We ran r²SCAN+rVV10 on monoclinic tritin tetroxide (Sn3O4) in P21/c and found that its lowest Γ-point phonon frequency excluding acoustic modes (imaginary reported as negative) is 77.24 1/cm.